crystal  symmetry  method  refractive index anisotropy (Δn)  refraction index
ordered Cd₀.₂Zn₀.₈Se  I4̄, No. 82  HSEsol, of the electrons alone, at long wavelengths  0.002  2.487